DFT results

Compound & Symmetry & Functional & Result \\
\hline
ScInSi2O7 & C2 & DFT-r2SCAN & mean atomic volume 12 Å3/atom \\
Cu$_2$S & #224 & WC & CBM effective mass 0.23 mₑ \\